Compound & Symmetry & System & Functional & Remark & Result \\
\hline
Co$_{2}$La$_{2}$Mg & P4/mbm & (101) slab, 8.7 Å film & HSEsol+SOC & - & computed bandgap 0.00 eV \\
BiCaO$_{2}$I & Cmcm & (110) slab, 15.7 Å film & hybrid DFT (HSE06) & - & electron affinity 2.01 eV \\
GeSi$_{5}$C$_{5}$Sn & Pm & - & r2SCAN+SOC & - & DOS within ~0.4 eV of E$_{F}$ 0.072 states/eV per atom \\
MnCrMg$_{6}$O$_{8}$ & P4/mmm & neutral vacancy on the O sublattice (next to 4 Mg and 2 Mn), 32-atom cell, from the pure elements & hybrid DFT (HSE06) & doubtful: it includes the strain energy of another functional's geometry & formation enthalpy 6.12 eV \\
Rb$_2$LiAs & Cmcm, orthorhombic & - & DFT (PBEsol) & - & Debye temperature from elastic wave velocities 160.3 K \\
Pt$_{4}$SrB & P6/mmm & neutral vacancy on the Pt sublattice (6-fold site), 36-atom cell, from the pure elements & MS1 & doubtful: it includes the strain energy of another functional's geometry & formation enthalpy 0.68 eV \\
Rh3In2S2 & R-3m & - & PBEsol+DMFT & - & largest local d moment surviving at long times in the paramagnet 0.054 μ_B; max. d-shell μ$_{inst}$ 1.192 μ_B; quasiparticle mass renormalisation 1.088 \\
ZrPbTl$_{2}$S$_{4}$ & C2/c & neutral Zr-on-Pb antisite, 32-atom cell & optB88-vdW & doubtful: the moment doesn't fit the electron count, so bands are partly filled on this k-mesh & computed width of the largest electronic gap close to E$_{F}$ 0.828 eV; computed energy gap between occupied and unoccupied states 0.000 eV \\
NbTaSi$_{3}$C$_{5}$ & P3m1 & - & HISS & - & DOS within ~0.4 eV of E$_{F}$ 0.213 states/eV per atom \\
CoIrSc$_{2}$ & Fm-3m & neutral Co-on-Ir antisite, 32-atom cell & WC & - & DOS within ~0.4 eV of E$_{F}$ 0.440 states/eV per atom; spin polarization ratio near the Fermi energy 13.25 %; net spin magnetization integrated over the cell 2.432 μ_B; maximum atom-resolved spin moment 0.554 μ_B \\
ZnHf$_{4}$GeC$_{2}$ & P-6m2 & Ti incorporated on the Hf sublattice (site 2 of 2), 1 in 16 & r2SCAN+D3(BJ) & - & DOS within ~0.4 eV of E$_{F}$ 0.391 states/eV per atom \\
2H-SiC & P63mc & Br substituting for C, 1 in 36 & r2SCAN+D3(BJ)-ATM & - & substitution energy E$_{sub}$ 8.77 eV \\
Co$_{2}$Cr & Cmcm & (001) slab, 5.9 Å film & DFT (r2SCAN) & doubtful & magnetic moment per atom 1.51 Bohr magnetons per atom \\
RhBiS2 & R-3m & neutral Rh-on-Bi antisite, 28-atom cell, from the pure elements & SevenNet-l3i5 (machine-learned potential) & - & formation enthalpy 0.37 eV \\
Cd$_{3}$LiCsO$_{4}$ & Cm & - & MACE-MPA-0 (machine-learned potential) & - & average volume per atom 17.0 Å^3/atom \\
AuPd$_{2}$Ca$_{3}$ & - & (110)-oriented film, about 7 Å thick & DFT (PBEsol) & - & lattice constant a 4.942 angstrom; b-axis lattice constant 10.56 angstrom; avg. NN distance r$_{NN}$ 2.940 angstrom; vertical distance between the top and bottom atoms 5.069 angstrom \\
BaSrCu2O3 & P-1 & - & MACE-MPA-0+D3(BJ) (machine-learned potential) & - & speed of sound (shear waves, polycrystal) 1.919 km/s; Debye temperature from elastic wave velocities 237.6 K \\
FeCo2Ni & P3m1 & - & DFT (PBEsol) & doubtful & E$_{form}$ 0.02 eV per atom \\
SrPtO3 & R-3 & (11-20) surface, 11.1 Å film & MS1 & - & E$_{vac}$ − E$_{VBM}$ 4.48 eV \\
Zr$_{2}$N$_{2}$O & C2/m & (100) slab, 15.6 Å film & DFT (PBEsol) & - & E$_{vac}$ − E$_{VBM}$ 3.83 eV \\
LuLiTe$_{2}$ & R-3m & (11-20) slab, 18.9 Å film & DFT (PBEsol) & - & surface energy per unit area 0.67 J m-2 \\
BiGaSr & Pnma & - & DFT (r2SCAN) & - & E$_{form}$ -0.67 eV per atom \\
InSnS$_{2}$Br & P2$_{1}$/m & - & r2SCAN+rVV10 & - & average volume per atom 27.7 Å^3/atom \\
La2Ni2Ga & P4/mbm & (100) surface, 10.8 Å film & DFT (r2SCAN) & - & WF 2.50 eV \\